{"formula": "LaHgS2", "sg": "Pmma", "xc": "r2SCAN+SOC", "ΔEf [eV per atom]": -1.26}
{"formula": "ZrV5Ga2N2", "sg": "Amm2", "xc": "vdW-DF3-opt1", "ΔEf [eV per atom]": -0.82}
{"formula": "Nb5Pt3", "sg": "Cmmm", "xc": "PET-MAD-S 1.6 (machine-learned potential)", "remark": "doubtful: it relaxed to a cell whose proportions differ from the given one's by over 8%", "ΔEf [eV per atom]": -0.48}
{"formula": "Ga5P2Sb3", "sg": "R3m", "xc": "hybrid DFT (HSE06)", "ΔEf [eV per atom]": -0.27}